DFT results

DFT-PBEsol gives monoclinic ScAu$_{6}$Zn [C2/m] (P4/mmm order) a volume of 17 Å3/atom.

PET-OMat-S (machine-learned potential) predicts that HfCo3Si4 [Pm] (remark: doubtful: it relaxed to a cell whose proportions differ from the given one's by over 8%) has a volume of 14 Å3/atom.

CHGNet 0.3.0 (machine-learned potential) predicts that tetragonal PdNi$_{2}$In [P4/mmm] (+2% biaxial strain in the (001) plane) has a volume of 14 Å3/atom.

PET-MAD-S 1.6 (machine-learned potential) gives hexagonal Y$_{3}$CuAg$_{2}$Al$_{3}$ [P$\bar{6}$2m] a volume of 21 Å3/atom.